DFT results

Calculations on an extra Li atom in amorphous SiOₓ with x = 1.75 (charge q = +1, E_F − E_VBM = E_g/2, mean of the per-cell minimum-energy sites) with DD-PBE0 on r²SCAN geometries (remark: not checked against measurements; the glass is a bond-switching model) yield a solution energy relative to a free Li atom of -2.77 eV. Calculations on SiH2/MoSi2(10-11) (hexagonal phase, Si termination) with rev-vdW-DF2 (remark: some starts fell apart, so it may be short-lived) yield a shortest bond from adsorbate Si to surface Si of 2.47 Å, a nearest surface Mo distance from adsorbate Si of 2.50 Å, a nearest surface Mo distance from adsorbate H of 1.80 Å and a max. Si-H bond length (adsorbate) of 1.86 Å. Calculations on [As(C4H4O6)(OH)] (solvent: water) (trigonal pyramidal, singlet, ligand bound by 1 alcohol O and 1 carboxyl O, protonated at alcohol O and carboxyl O; ligand, in any protonation state: L-tartrate) with B3LYP-D4/C-PCM with no outer waters yield a bond length from As to the ligand's alcohol O of 1.828 Å, an As–O_carboxyl bond distance of 1.913 Å and an As–OH bond length of 1.780 Å. Calculations on a Si₂Ge-back-bonded Ge dangling bond near the interface of SiO2 with strain-free Si0.5Ge0.5(001) (0.9 Å into the Si0.5Ge0.5 from interface 1, total charge 0, reaction: Ge• + H2O → Ge-OH + H) with RPBE (remark: one path at one site in one model; the released atom ends up bonded, not free; the products have a lower arrangement; not checked against measurements) yield an activation energy for the reverse reaction, E_a,r of 0.36 eV and an E_FS − E_IS of 0.51 eV. Calculations on a Ni interstitial defect in alpha-GaN (charge +2, spin 1, about C3v symmetry, nucleus: Ga with 4 N at 1.93 to 2.01 Å, 3.93 Å from the atom with the most spin, mean of 3 alike) with hybrid DFT (HSE06) (remark: the isotropic part lacks core polarization) yield an isotropic hf interaction constant a of ⁶⁹Ga of 6.65 MHz and an axial hyperfine coupling constant b of ⁶⁹Ga (with A∥ = a + 2b) of 1.56 MHz. Calculations on the reaction Si-N + HF → Si-F + H-N of one molecule with one Si-N bond in Si3N4 glass (for one 1.78 Å Si–N bond chosen for its low-energy transition state, attacked Si coordinated by 4 N, leaving N by 3 Si, Si–N–Si angles 116° and 125° to that bond) with PBE0-D3(BJ) on r²SCAN+rVV10 geometries (remark: a learned potential made the glass) yield a calculated E_LUMO − E_HOMO at Γ for the starting cell without the molecule of 4.89 eV and a calculated cell bandgap at the Γ point with the molecule adjacent, prior to reaction of 4.80 eV. With rev-vdW-DF2, we obtain for the dissociation of adsorbed C2H2 into adsorbed CHC and H on Ir(211) a length of the breaking C-H bond in the transition state of 1.50 Å, a modulus of the imaginary harmonic frequency of the transition structure on a rigid slab of 779 cm⁻¹, a q_ads(TS), net Bader charge of -0.47 e and a zero-point vibrational energy correction to the forward reaction barrier of -0.16 eV. With B2GP-PLYP-D3(BJ)//ωB97X-D3(BJ), we obtain for the unimolecular gas-phase decomposition of GaH2(AsH3) to GaH2 + AsH3 (remark: not checked against measurements) a BDE(0 K) of 0.40 eV.